Computed values

## Sc2VN3 (P-3m1, no. 164)
PET-OMat-S (machine-learned potential) results
lowest optical phonon at the zone centre (negative if imaginary): 165.0 cm⁻¹